Computed values

Pt2Si3 [#194] / rSCAN / volume per atom 15.9 A^3/atom
Sc2GeO5 [#15], under uniaxial strain of -2% in the [010] direction / r2SCAN+rVV10 / effective mass of electrons 0.89 m₀